| compound | space group | method | result |
|---|---|---|---|
| YScGa2N4 | P4/mmm | vdW-DF3-opt1 | formation energy -0.95 eV per atom |
| monoclinic Cd1 K2 S3 Se1 Sn1 | Cm, monoclinic | WC | electron effective mass 0.26 m0 |